Simulation summary

## trigonal ordered MgS0.5Se0.25Te0.25 in P3m1, biaxially strained by -2% in the (0001) plane
PBEsol results
remark: doubtful
static dielectric constant: 7.4

## Ba3SrTa2O9 in P63/m, +1.6% biaxial strain in the (0001) plane
r2SCAN results
remark: doubtful
hole mass (harmonic mean over directions): 4.576 m_e